Within r2SCAN+U, CaV3O5 (P21/m) is found to have a volume of 10.6 Å³/atom.